Relaxed structures from a DFT study of one H2 molecule in amorphous Y2Si2O7

They can include metastable forms, forms that only their symmetry keeps from distorting, and reference structures, such as a clean host or a free molecule. Many lattices were held, and may come from another functional. Learned potentials proposed many of the starting structures, and made any amorphous part.

A cell of the film with one added H2 (2 H, 70 O, 20 Si and 20 Y atoms), relaxed in r2SCAN+rVV10:
112
Lattice="11.143 0.1058 -0.0613 0.1051 11.2073 -0.0547 -0.059 -0.0543 11.3881" pbc="T T T"
O 6.74 6.345 -0.04
O 10.946 0.257 0.103
O 3.384 1.568 0.137
Y 4.837 4.754 0.122
Si 10.197 7.125 0.056
H 4.892 11.113 0.127
O 10.339 5.57 0.464
O 7.676 1.238 0.795
O 8.112 3.914 0.945
Y 2.313 8.15 0.896
O 2.085 5.881 1.043
O 1.055 2.233 1.172
O 5.634 2.907 1.224
O 9.916 8.172 1.288
O 6.066 8.484 1.274
Si 7.22 2.673 1.432
Y 9.322 10.942 1.378
Si 2.681 2.072 1.456
Si 6.534 6.893 1.474
Y 10.239 3.708 1.743
O 3.138 3.643 1.828
O 5.406 5.921 2.094
O 3.711 9.414 2.135
Si 2.241 4.955 2.359
O 7.883 6.913 2.401
Si 5.295 9.361 2.45
O 9.607 1.704 2.598
O 3.023 1.117 2.716
Si 9.05 8.003 2.672
O 0.805 4.427 2.874
O 1.296 8.294 2.949
O 8.492 9.492 2.936
O 5.925 10.78 2.917
O 7.217 2.858 3.139
O 0.217 10.95 3.084
Y 5.103 1.705 3.298
O 2.964 5.687 3.558
Y 2.234 10.341 3.701
Si 10.412 1.015 3.82
O 9.411 4.356 3.784
O 10.081 7.468 3.796
O 5.547 8.392 3.775
Si 7.997 3.792 4.323
Y 4.909 5.438 4.298
Si 0.445 7.864 4.258
O 0.252 2.062 4.565
O 4.328 3.187 4.644
Y 7.523 10.404 4.751
O 9.44 0.314 4.926
Y 0.22 4.579 4.972
O 6.983 4.882 4.95
O 6.174 1.187 5.229
O 1.022 6.639 5.193
Si 4.949 8.517 5.312
O 3.372 8.906 5.295
O 0.575 9.112 5.339
O 2.329 0.526 5.39
O 8.328 2.705 5.508
Si 1.336 1.692 5.792
O 2.016 3.217 5.95
O 5.155 7.036 5.885
O 8.796 9.019 5.872
O 5.79 9.699 6.011
Si 3.722 3.285 6.166
Si 7.157 1.929 6.295
O 4.24 4.751 6.582
Y 2.005 7.942 6.729
Y 10.452 10.584 6.732
O 10.412 4.087 6.788
O 9.917 6.686 6.885
O 0.378 1.267 7.016
Si 8.928 8.016 7.132
O 7.532 0.671 7.245
O 3.956 2.103 7.236
O 6.493 3.106 7.27
Y 6.245 5.611 7.305
Y 5.285 11.173 7.584
Si 9.815 5.277 7.708
O 7.518 7.529 7.721
O 8.284 5.039 8.145
O 1.225 9.641 8.106
O 9.775 8.918 8.17
O 2.442 6.476 8.434
Y 10.36 2.437 8.522
O 3.577 8.7 8.526
O 3.384 11.186 8.741
O 9.834 0.334 8.816
Si 6.57 2.897 8.914
O 5.278 6.798 8.904
O 10.652 5.008 9.103
Si 2.542 9.885 9.084
O 6.426 10.079 9.066
Si 3.751 7.17 9.166
O 5.691 1.603 9.322
O 8.126 2.623 9.322
Y 3.279 2.088 9.477
O 6.122 4.25 9.659
Y 7.747 0.367 9.782
O 1.062 1.783 9.808
Y 7.077 8.187 9.806
Y 10.797 9.767 9.905
O 3.118 4.149 10.208
Y 1.452 5.471 10.239
O 8.976 7.095 10.332
Y 8.463 4.826 10.411
O 2.017 9.637 10.582
O 3.473 7.025 10.752
O 0.396 7.535 10.886
O 8.705 9.905 10.853
O 10.186 2.771 10.963
Si 0.249 1.592 11.205
H 5.325 10.53 11.306

A cell of the film with one added H2 (2 H, 70 O, 20 Si and 20 Y atoms), relaxed in r2SCAN+rVV10:
112
Lattice="11.143 0.1058 -0.0613 0.1051 11.2073 -0.0547 -0.059 -0.0543 11.3881" pbc="T T T"
O 6.744 6.351 -0.038
O 10.932 0.243 0.098
O 3.391 1.533 0.142
Y 4.859 4.763 0.142
Si 10.201 7.12 0.056
O 10.335 5.566 0.468
O 7.665 1.234 0.779
O 8.111 3.911 0.933
Y 2.306 8.146 0.897
O 2.083 5.877 1.045
O 1.055 2.212 1.174
O 5.638 2.912 1.229
O 9.931 8.176 1.288
O 6.083 8.498 1.265
Si 7.224 2.67 1.426
Y 9.307 10.928 1.368
Si 2.684 2.051 1.453
Si 6.545 6.905 1.473
Y 10.234 3.695 1.738
O 3.135 3.624 1.831
O 5.414 5.943 2.103
O 3.723 9.415 2.119
Si 2.241 4.939 2.354
O 7.896 6.915 2.393
Si 5.304 9.367 2.441
O 9.598 1.682 2.582
O 3.017 1.111 2.729
Si 9.065 8.001 2.673
O 0.799 4.419 2.86
O 8.498 9.485 2.938
O 5.94 10.79 2.877
O 1.31 8.275 2.96
O 7.229 2.848 3.133
O 0.203 10.919 3.074
Y 5.109 1.7 3.275
O 2.964 5.663 3.559
Y 2.229 10.327 3.69
Si 10.399 0.989 3.805
O 9.416 4.338 3.787
O 10.091 7.456 3.795
O 5.566 8.421 3.779
Si 7.999 3.781 4.326
Y 4.915 5.432 4.292
Si 0.453 7.848 4.267
O 0.241 2.031 4.543
O 4.383 3.188 4.638
Y 7.512 10.393 4.748
O 9.429 0.3 4.921
O 6.987 4.877 4.945
Y 0.231 4.562 4.959
O 6.177 1.173 5.213
O 1.027 6.626 5.207
Si 4.951 8.516 5.314
O 3.371 8.89 5.287
O 0.574 9.099 5.344
O 2.307 0.478 5.396
O 8.323 2.697 5.517
Si 1.333 1.67 5.763
O 2.039 3.183 5.83
O 5.163 7.031 5.873
O 8.787 9.015 5.869
O 5.781 9.697 6.028
Si 3.729 3.27 6.138
Si 7.143 1.92 6.293
O 4.205 4.745 6.582
Y 2.006 7.947 6.737
Y 10.454 10.586 6.727
O 10.431 4.099 6.795
O 9.909 6.693 6.892
O 0.382 1.29 7.009
Si 8.918 8.02 7.135
O 3.934 2.096 7.222
O 7.503 0.668 7.257
O 6.474 3.103 7.261
Y 6.231 5.617 7.312
Y 5.265 11.17 7.603
Si 9.804 5.281 7.708
O 7.51 7.54 7.734
H 1.526 3.901 8.048
H 2.17 4.279 8.133
O 8.269 5.037 8.124
O 1.219 9.645 8.107
O 9.767 8.929 8.165
Y 10.353 2.433 8.528
O 2.446 6.503 8.467
O 3.579 8.723 8.535
O 3.258 -0.002 8.803
O 9.827 0.335 8.808
Si 6.562 2.906 8.905
O 5.275 6.817 8.905
O 10.608 5.018 9.124
Si 2.53 9.899 9.091
O 6.381 10.099 9.121
Si 3.757 7.2 9.19
O 5.679 1.619 9.323
O 8.118 2.629 9.315
Y 3.276 2.101 9.495
O 6.12 4.265 9.644
Y 7.735 0.378 9.784
O 1.059 1.776 9.815
Y 7.073 8.205 9.823
Y 10.788 9.757 9.901
Y 1.447 5.453 10.248
O 3.142 4.155 10.279
O 8.975 7.105 10.338
Y 8.455 4.837 10.401
O 2.002 9.636 10.584
O 3.498 7.051 10.777
O 8.69 9.9 10.841
O 0.401 7.519 10.879
O 10.18 2.755 10.966
Si 0.245 1.576 11.208

A cell of the film with one added H2 (2 H, 70 O, 20 Si and 20 Y atoms), relaxed in r2SCAN+rVV10:
112
Lattice="11.143 0.1058 -0.0613 0.1051 11.2073 -0.0547 -0.059 -0.0543 11.3881" pbc="T T T"
O 6.712 6.343 -0.055
O 10.943 0.262 0.108
O 3.403 1.537 0.149
Y 4.829 4.758 0.124
Si 10.201 7.13 0.054
O 10.336 5.575 0.467
O 7.673 1.228 0.763
O 8.107 3.904 0.937
Y 2.313 8.145 0.893
O 2.082 5.872 1.034
O 1.062 2.23 1.167
O 5.633 2.912 1.225
O 9.948 8.198 1.28
O 6.074 8.495 1.26
Si 7.217 2.656 1.413
Y 9.319 10.934 1.374
Si 2.687 2.057 1.453
Si 6.534 6.897 1.459
Y 10.233 3.704 1.733
O 3.137 3.633 1.824
O 5.411 5.935 2.101
O 3.719 9.429 2.104
Si 2.232 4.942 2.348
O 7.917 6.91 2.33
Si 5.298 9.366 2.44
O 9.622 1.692 2.584
O 3.015 1.117 2.728
Si 9.068 8.004 2.654
O 0.795 4.42 2.865
O 8.494 9.482 2.945
O 5.935 10.784 2.897
O 1.322 8.286 2.952
O 7.239 2.782 3.119
O 0.228 10.938 3.077
Y 5.098 1.704 3.296
O 2.948 5.678 3.549
Y 2.242 10.342 3.698
Si 10.425 1.007 3.81
O 9.396 4.334 3.782
O 10.1 7.465 3.777
O 5.531 8.397 3.764
Si 7.993 3.728 4.305
Y 4.882 5.425 4.3
Si 0.46 7.857 4.255
O 0.259 2.058 4.557
O 4.309 3.177 4.644
H 7.709 6.684 4.833
Y 7.537 10.419 4.758
O 9.457 0.309 4.92
O 6.93 4.779 4.909
Y 0.218 4.57 4.965
H 7.767 7.398 5.042
O 6.165 1.185 5.231
O 1.024 6.63 5.195
Si 4.946 8.518 5.306
O 3.373 8.92 5.297
O 0.583 9.104 5.336
O 2.322 0.519 5.398
O 8.335 2.671 5.512
Si 1.335 1.693 5.793
O 5.129 7.033 5.88
O 8.822 9.086 5.933
O 2.012 3.217 5.955
O 5.804 9.688 6.009
Si 3.718 3.277 6.172
Si 7.144 1.926 6.304
O 4.239 4.745 6.584
Y 2.008 7.941 6.729
Y 10.475 10.588 6.741
O 10.399 4.103 6.781
O 9.911 6.708 6.894
O 0.373 1.281 7.016
O 3.955 2.097 7.242
Si 8.935 8.042 7.169
O 7.504 0.669 7.259
O 6.492 3.114 7.269
Y 6.233 5.626 7.313
Y 5.283 11.164 7.59
Si 9.804 5.291 7.704
O 7.518 7.564 7.75
O 8.272 5.059 8.138
O 1.23 9.644 8.104
O 9.804 8.917 8.204
O 2.438 6.473 8.435
Y 10.361 2.447 8.523
O 3.575 8.697 8.525
O 3.383 11.184 8.739
O 9.834 0.344 8.816
Si 6.568 2.905 8.912
O 5.272 6.8 8.9
O 10.638 5.011 9.101
Si 2.544 9.884 9.084
O 6.387 10.097 9.119
Si 3.746 7.168 9.166
O 5.692 1.611 9.325
O 8.126 2.636 9.319
Y 3.293 2.075 9.497
O 6.116 4.257 9.655
Y 7.746 0.376 9.783
O 1.067 1.779 9.808
Y 7.064 8.206 9.835
Y 10.808 9.776 9.916
O 3.115 4.142 10.211
Y 1.445 5.462 10.234
Y 8.45 4.838 10.409
O 8.962 7.101 10.35
O 2.02 9.633 10.581
O 3.475 7.021 10.753
O 8.703 9.906 10.85
O 0.4 7.527 10.872
O 10.192 2.774 10.959
Si 0.253 1.592 11.203

A cell of the film with one added H2 (2 H, 70 O, 20 Si and 20 Y atoms), relaxed in r2SCAN+rVV10:
112
Lattice="11.143 0.1058 -0.0613 0.1051 11.2073 -0.0547 -0.059 -0.0543 11.3881" pbc="T T T"
O 6.738 6.347 -0.044
O 10.884 0.28 0.087
Y 4.834 4.783 0.114
Si 10.199 7.13 0.06
O 3.383 1.51 0.165
O 10.34 5.576 0.473
O 7.656 1.256 0.786
O 8.112 3.926 0.947
Y 2.323 8.157 0.892
O 2.101 5.889 1.038
O 1.05 2.209 1.18
O 5.625 2.939 1.222
H 2.164 10.632 1.223
O 9.918 8.186 1.287
O 6.119 8.501 1.264
Si 7.209 2.693 1.429
H 1.432 10.628 1.4
Y 9.277 10.945 1.381
Si 2.682 2.066 1.466
Si 6.55 6.898 1.47
Y 10.232 3.71 1.749
O 3.129 3.642 1.812
O 5.404 5.953 2.099
O 3.772 9.37 2.149
Si 2.241 4.955 2.351
O 7.9 6.9 2.391
Si 5.353 9.367 2.45
O 9.588 1.703 2.604
Si 9.056 8.001 2.671
O 3.025 1.147 2.754
O 0.802 4.43 2.863
O 1.307 8.274 2.941
O 8.49 9.484 2.944
O 5.962 10.81 2.866
O 7.21 2.872 3.139
O 0.168 10.928 3.116
Y 5.11 1.708 3.297
O 2.967 5.67 3.558
Y 2.229 10.329 3.685
Si 10.38 1.011 3.834
O 9.414 4.349 3.794
O 10.086 7.458 3.79
O 5.65 8.449 3.8
Si 0.451 7.846 4.247
Si 7.996 3.793 4.332
Y 4.91 5.416 4.298
O 0.242 2.05 4.565
O 4.341 3.18 4.659
Y 7.509 10.384 4.757
O 9.407 0.321 4.947
Y 0.23 4.56 4.968
O 6.988 4.888 4.959
O 6.172 1.175 5.228
O 1.024 6.62 5.183
O 3.389 8.895 5.249
Si 4.968 8.52 5.31
O 0.585 9.094 5.325
O 2.316 0.501 5.387
O 8.317 2.703 5.516
Si 1.334 1.677 5.787
O 2.019 3.201 5.937
O 5.155 7.03 5.865
O 8.797 9.011 5.871
O 5.786 9.694 6.048
Si 3.722 3.281 6.177
Si 7.146 1.922 6.301
O 4.231 4.753 6.586
Y 2.025 7.925 6.696
Y 10.461 10.569 6.722
O 10.415 4.088 6.787
O 9.917 6.692 6.889
O 0.377 1.261 7.014
Si 8.922 8.015 7.136
O 7.502 0.672 7.268
O 3.949 2.103 7.252
O 6.484 3.106 7.272
Y 6.246 5.612 7.305
Y 5.277 11.176 7.6
Si 9.817 5.28 7.706
O 7.511 7.535 7.727
O 8.286 5.041 8.141
O 1.216 9.625 8.056
O 9.759 8.923 8.175
O 2.441 6.474 8.425
Y 10.361 2.434 8.511
O 3.579 8.697 8.48
O 3.359 11.186 8.716
O 9.83 0.333 8.801
Si 6.566 2.904 8.917
O 5.276 6.801 8.898
Si 2.529 9.872 9.031
O 10.654 5.014 9.102
Si 3.75 7.175 9.148
O 6.382 10.094 9.124
O 5.686 1.615 9.338
O 8.125 2.627 9.32
Y 3.287 2.068 9.512
O 6.124 4.261 9.657
Y 7.741 0.374 9.779
O 1.057 1.778 9.815
Y 7.074 8.197 9.821
Y 10.786 9.767 9.897
O 3.113 4.138 10.217
Y 1.454 5.476 10.234
O 8.977 7.099 10.337
Y 8.473 4.827 10.408
O 2.005 9.604 10.52
O 3.474 7.035 10.736
O 8.69 9.904 10.848
O 0.397 7.535 10.889
O 10.188 2.803 10.962
Si 0.232 1.605 11.204

A cell of the film with one added H2 (2 H, 70 O, 20 Si and 20 Y atoms), relaxed in r2SCAN+rVV10:
112
Lattice="11.143 0.1058 -0.0613 0.1051 11.2073 -0.0547 -0.059 -0.0543 11.3881" pbc="T T T"
O 6.739 6.349 -0.039
O 10.937 0.251 0.129
Y 4.824 4.76 0.105
Si 10.21 7.117 0.072
O 3.439 1.503 0.175
O 10.367 5.557 0.453
O 7.704 1.258 0.806
O 8.144 3.924 0.932
Y 2.276 8.122 0.922
O 2.054 5.85 1.102
O 1.089 2.206 1.169
O 5.66 2.933 1.217
O 6.052 8.497 1.212
O 9.94 8.147 1.318
Si 7.242 2.699 1.432
Y 9.344 10.947 1.415
Si 2.71 2.034 1.469
Si 6.513 6.901 1.469
Y 10.259 3.696 1.739
O 3.166 3.611 1.837
O 5.381 5.932 2.081
O 3.685 9.454 2.064
Si 2.257 4.904 2.394
O 7.857 6.932 2.401
Si 5.267 9.379 2.389
O 9.64 1.704 2.614
Si 9.046 7.996 2.685
O 3.026 1.109 2.759
O 5.932 10.783 2.845
O 0.826 4.351 2.891
O 8.497 9.489 2.933
O 1.295 8.284 2.992
O 7.253 2.872 3.13
O 0.236 10.939 3.096
Y 5.12 1.718 3.283
O 2.958 5.623 3.614
O 5.443 8.364 3.683
Y 2.246 10.329 3.719
Si 10.446 1.014 3.835
O 9.445 4.363 3.781
O 10.06 7.471 3.825
Si 8.031 3.801 4.322
Y 4.937 5.444 4.299
Si 0.426 7.857 4.294
O 0.29 2.045 4.586
O 4.356 3.179 4.659
Y 7.542 10.448 4.713
O 9.464 0.316 4.933
O 7.004 4.881 4.937
Y 0.267 4.547 4.982
O 6.234 1.232 5.173
O 0.995 6.625 5.222
Si 4.925 8.53 5.245
O 3.328 8.813 5.337
O 2.334 0.485 5.43
O 0.533 9.099 5.383
O 8.373 2.724 5.514
Si 1.362 1.671 5.823
O 5.286 7.077 5.835
O 5.707 9.845 5.777
O 8.718 9.038 5.922
O 2.048 3.192 5.973
Si 3.754 3.279 6.182
Si 7.186 1.947 6.279
O 4.255 4.763 6.577
O 10.425 4.113 6.794
Y 1.92 7.925 6.797
Y 10.424 10.609 6.768
O 9.89 6.72 6.921
O 0.382 1.273 7.039
O 7.536 0.673 7.223
Si 8.896 8.042 7.184
O 3.992 2.094 7.254
O 6.511 3.113 7.258
Y 6.232 5.638 7.328
H 5.785 8.707 7.573
Y 5.353 11.151 7.601
Si 9.799 5.29 7.707
O 7.507 7.564 7.838
H 5.093 8.737 7.829
O 8.264 5.054 8.127
O 1.187 9.69 8.145
O 9.771 8.944 8.194
Y 10.387 2.457 8.543
O 2.347 6.359 8.469
O 3.398 8.582 8.624
O 3.447 11.105 8.758
O 9.827 0.359 8.853
Si 6.589 2.912 8.899
O 5.179 6.713 8.936
O 10.605 4.997 9.119
Si 2.505 9.878 9.133
Si 3.65 7.052 9.21
O 6.459 10.167 9.207
O 5.723 1.617 9.325
O 8.148 2.656 9.317
Y 3.323 2.026 9.514
O 6.131 4.254 9.657
O 1.098 1.725 9.815
Y 7.78 0.432 9.87
Y 7.092 8.259 9.938
Y 10.788 9.768 9.933
O 3.096 4.087 10.24
Y 1.397 5.386 10.312
Y 8.442 4.854 10.399
O 8.975 7.113 10.366
O 1.978 9.661 10.634
O 3.41 6.928 10.802
O 0.402 7.52 10.891
O 8.703 9.899 10.904
O 10.234 2.764 10.957
Si 0.279 1.565 11.21

A cell of the film with one added H2 (2 H, 70 O, 20 Si and 20 Y atoms), relaxed in r2SCAN+rVV10:
112
Lattice="11.1059 0.0941 0.065 0.0935 11.8725 0.4058 0.0668 0.4114 10.7812" pbc="T T T"
O 9.545 2.611 0.571
O 4.825 3.942 0.648
Si 3.206 4.092 0.62
O 8.639 8.964 0.671
O 8.729 6.218 0.768
O 0.084 7.157 0.811
O 2.33 2.767 0.989
O 6.94 1.869 1.133
Si 8.105 2.987 1.083
Si 10.321 5.888 1.143
O 4.336 10.141 1.056
O 0.824 0.506 1.195
Si 5.195 11.461 1.478
Y 6.392 5.398 1.59
O 2.694 5.292 1.653
Si 3.156 6.884 1.743
Si 1.075 10.754 1.655
O 6.756 11.142 1.74
O 10.888 9.916 2.019
O 4.751 7.028 2.116
Y 8.734 10.47 2.353
O 4.606 0.331 2.459
O 7.964 3.847 2.463
O 9.101 0.687 2.747
Y 2.457 1.033 2.698
O 10.334 5.577 2.7
O 2.288 7.861 2.718
O 2.116 10.657 2.89
Y 6.792 0.971 3.131
Y 0.141 7.495 3.259
O 9.168 8.581 3.435
O 5.286 4.802 3.48
O 7.411 6.498 3.492
O 0.227 2.094 3.631
O 3.313 2.837 3.648
Si 9.964 1.315 3.982
O 1.368 5.722 4.098
Si 4.681 3.539 4.229
Y 9.062 4.528 4.28
Si 8.341 7.543 4.319
Y 3.023 9.376 4.366
O 7.349 10.833 4.417
O 5.693 2.275 4.519
Y 5.351 6.861 4.484
O 5.166 9.215 4.534
O 8.85 2.229 4.802
Y 1.518 3.638 4.795
O 9.443 6.71 5.159
O 3.333 7.211 5.175
O 2.827 11.736 5.243
Si 6.519 9.765 5.271
O 10.454 11.906 5.326
Si 1.878 6.522 5.419
O 7.341 8.312 5.375
O 0.807 7.769 5.533
O 4.149 3.913 5.726
O 10.709 4.154 5.917
O 7.557 4.423 5.862
Y 4.271 1.66 6.235
O 1.971 2.168 6.432
O 1.966 5.3 6.493
O 5.589 6.131 6.564
O 2.53 9.599 6.66
Si 2.361 11.273 6.723
O 6.187 10.248 6.775
Y 7.972 2.458 6.917
Si 10.434 11.432 6.867
O 9.892 9.951 7.049
O 6.161 0.877 7.107
Si 6.898 5.316 7.052
Y 10.007 7.821 7.156
O 0.874 11.46 7.318
O 9.488 0.68 7.372
Si 10.839 4.401 7.501
Y 3.855 5.137 7.623
O 7.989 6.311 7.703
O 3.427 11.901 7.745
Si 2.08 2.436 8.026
O 9.479 3.723 8.13
O 6.354 4.147 8.102
O 10.837 5.933 8.096
O 2.946 7.196 8.076
H 5.369 8.23 8.138
Si 2.395 8.716 8.081
Si 6.382 11.199 8.103
O 3.677 2.848 8.201
O 0.941 3.602 8.342
H 5.997 7.943 8.432
O 0.831 8.519 8.616
O 7.861 10.97 8.756
O 7.816 1.665 9.085
O 3.223 9.568 9.131
O 1.692 1.4 9.194
O 5.417 10.776 9.298
Si 8.801 12.2 9.272
Y 8.927 5.402 9.428
O 9.262 7.905 9.418
Y 1.449 6.575 9.785
O 2.92 4.977 9.857
Y 3.316 11.642 9.942
Y 5.942 2.787 9.982
Y 10.782 9.706 10.437
O 9.855 11.713 10.358
Y 4.884 8.925 10.5
O 4.76 1.059 10.641
Y 0.508 2.642 10.694
O 7.465 4.423 10.737
O 6.725 7.626 10.675
Si 8.288 8.034 10.723
O 10.944 5.268 10.802
O 3.073 7.715 10.962
O 1.569 10.653 10.96

A cell of the film with one added H2 (2 H, 70 O, 20 Si and 20 Y atoms), relaxed in r2SCAN+rVV10:
112
Lattice="11.1059 0.0941 0.065 0.0935 11.8725 0.4058 0.0668 0.4114 10.7812" pbc="T T T"
O 9.535 2.625 0.545
O 4.814 3.953 0.649
Si 3.196 4.103 0.637
O 8.611 8.969 0.655
O 8.706 6.232 0.78
O 0.068 7.175 0.837
O 2.331 2.777 1.028
O 4.355 10.123 1.038
O 6.935 1.873 1.13
Si 8.1 2.992 1.082
O 0.813 0.535 1.182
Si 10.301 5.908 1.156
Si 5.199 11.451 1.463
Y 6.383 5.41 1.592
Si 1.09 10.787 1.601
O 2.687 5.301 1.671
O 6.761 11.145 1.73
Si 3.146 6.894 1.751
O 10.902 9.96 1.991
O 4.741 7.037 2.122
Y 8.746 10.48 2.321
O 4.61 0.324 2.446
O 7.963 3.853 2.46
O 9.089 0.704 2.744
Y 2.473 1.048 2.678
O 10.329 5.571 2.708
O 2.271 7.869 2.726
O 2.194 10.691 2.78
Y 6.79 0.955 3.121
Y 0.146 7.459 3.312
O 9.176 8.584 3.404
O 5.285 4.803 3.479
O 7.392 6.512 3.476
O 0.213 2.097 3.626
O 3.341 2.815 3.74
Si 9.942 1.336 3.984
O 1.382 5.715 4.123
Si 4.728 3.541 4.264
Y 9.034 4.542 4.285
Si 8.339 7.553 4.288
Y 3.055 9.409 4.303
H 0.513 9.961 4.265
O 7.354 10.832 4.421
O 5.733 2.264 4.518
Y 5.342 6.852 4.523
O 5.183 9.207 4.524
O 8.839 2.26 4.804
Y 1.484 3.619 4.781
H 0.535 9.488 4.859
O 9.441 6.715 5.123
O 3.312 7.228 5.173
O 2.793 11.703 5.204
Si 6.533 9.754 5.27
O 10.408 11.938 5.342
O 7.36 8.309 5.367
Si 1.896 6.475 5.474
O 0.761 7.622 5.703
O 4.295 3.921 5.784
O 10.701 4.168 5.92
O 7.522 4.453 5.867
Y 4.268 1.658 6.219
O 1.985 2.174 6.425
O 2.038 5.213 6.49
O 5.602 6.213 6.638
O 2.502 9.578 6.632
Si 2.346 11.251 6.696
O 6.201 10.202 6.785
Y 7.942 2.467 6.91
Si 10.416 11.439 6.874
O 9.898 9.946 7.037
O 6.156 0.853 7.087
Si 6.903 5.354 7.076
Y 9.988 7.794 7.168
O 0.865 11.467 7.298
O 9.481 0.687 7.388
Si 10.827 4.389 7.507
Y 3.892 5.124 7.664
O 8.039 6.314 7.7
O 3.424 11.881 7.706
Si 2.084 2.433 8.023
O 9.46 3.716 8.122
O 6.359 4.187 8.131
O 10.849 5.913 8.115
O 2.933 7.173 8.075
Si 2.389 8.698 8.061
Si 6.388 11.178 8.091
O 3.683 2.836 8.209
O 0.921 3.573 8.341
O 0.834 8.523 8.632
O 7.862 10.968 8.758
O 7.787 1.669 9.079
O 3.237 9.549 9.098
O 1.706 1.399 9.196
O 5.423 10.749 9.283
Si 8.784 12.208 9.281
Y 8.928 5.386 9.443
O 9.285 7.898 9.431
Y 1.429 6.582 9.788
O 2.884 4.963 9.875
Y 3.329 11.632 9.904
Y 5.934 2.793 9.989
Y 10.77 9.708 10.432
O 9.827 11.724 10.381
Y 4.873 8.914 10.484
O 4.758 1.048 10.629
O 6.713 7.622 10.601
Y 0.511 2.664 10.689
O 7.45 4.431 10.746
Si 8.273 8.036 10.703
O 10.928 5.286 10.817
O 1.56 10.682 10.902
O 3.058 7.72 10.969

A cell of the film with one added H2 (2 H, 70 O, 20 Si and 20 Y atoms), relaxed in r2SCAN+rVV10:
112
Lattice="11.1059 0.0941 0.065 0.0935 11.8725 0.4058 0.0668 0.4114 10.7812" pbc="T T T"
O 9.537 2.608 0.552
O 4.811 3.946 0.632
Si 3.189 4.08 0.637
O 8.669 8.986 0.662
O 8.716 6.238 0.759
O 0.08 7.163 0.806
O 2.329 2.751 1.023
O 6.934 1.874 1.133
Si 8.102 2.988 1.075
Si 10.306 5.902 1.138
O 4.34 10.141 1.07
O 0.826 0.502 1.211
Si 5.206 11.462 1.478
Y 6.397 5.405 1.589
O 2.698 5.273 1.687
Si 3.149 6.866 1.75
Si 1.086 10.752 1.667
O 6.764 11.138 1.748
O 10.898 9.916 2.029
O 4.75 7.025 2.101
Y 8.742 10.468 2.362
O 4.615 0.342 2.452
O 7.972 3.852 2.452
O 9.099 0.687 2.742
Y 2.468 1.025 2.711
O 10.323 5.588 2.693
O 2.29 7.852 2.723
O 2.13 10.651 2.899
Y 6.798 0.968 3.135
Y 0.14 7.495 3.258
O 9.167 8.579 3.43
O 5.293 4.796 3.475
O 7.41 6.498 3.477
O 0.219 2.105 3.625
O 3.334 2.816 3.687
Si 9.961 1.32 3.977
O 1.355 5.715 4.097
Si 4.705 3.537 4.244
Y 9.07 4.525 4.274
Si 8.343 7.536 4.308
Y 3.017 9.359 4.38
O 7.338 10.832 4.437
O 5.72 2.275 4.539
Y 5.358 6.853 4.5
O 5.159 9.207 4.548
O 8.843 2.229 4.794
Y 1.514 3.631 4.79
O 9.448 6.709 5.149
O 3.335 7.187 5.173
O 2.828 11.738 5.248
Si 6.517 9.749 5.284
O 10.46 11.91 5.314
Si 1.874 6.51 5.417
O 7.34 8.296 5.364
O 0.815 7.768 5.528
O 4.192 3.924 5.742
O 7.55 4.446 5.837
O 10.708 4.145 5.909
Y 4.272 1.657 6.239
O 1.982 2.171 6.436
O 1.963 5.279 6.481
O 5.597 6.16 6.597
O 2.52 9.604 6.665
Si 2.354 11.277 6.726
O 6.204 10.188 6.806
Y 7.947 2.464 6.904
Si 10.427 11.437 6.856
Si 6.907 5.321 7.048
O 9.885 9.954 7.028
O 6.151 0.839 7.106
Y 9.999 7.824 7.156
O 0.865 11.469 7.316
O 9.472 0.684 7.351
Si 10.832 4.392 7.494
Y 3.849 5.143 7.617
O 8.001 6.31 7.703
O 3.423 11.897 7.751
Si 2.084 2.438 8.032
O 9.465 3.724 8.112
O 6.387 4.121 8.078
O 10.838 5.927 8.087
O 2.896 7.184 8.056
Si 2.384 8.714 8.081
Si 6.389 11.166 8.114
O 3.681 2.857 8.206
O 0.924 3.585 8.34
O 0.817 8.537 8.614
O 7.869 10.967 8.775
O 7.81 1.668 9.075
O 3.222 9.548 9.138
O 1.71 1.403 9.206
H 5.391 6.429 9.202
O 5.424 10.729 9.305
Si 8.805 12.21 9.263
Y 8.928 5.396 9.425
O 9.279 7.915 9.411
H 4.793 6.23 9.616
Y 1.416 6.573 9.771
O 2.859 4.954 9.881
Y 3.326 11.632 9.942
Y 5.942 2.788 9.974
O 9.883 11.741 10.335
Y 10.795 9.725 10.432
Y 4.867 8.917 10.533
O 4.778 1.045 10.627
Y 0.511 2.632 10.704
O 7.457 4.431 10.734
O 6.736 7.689 10.658
Si 8.3 8.063 10.708
O 10.923 5.274 10.802
O 3.055 7.686 10.965
O 1.584 10.655 10.971
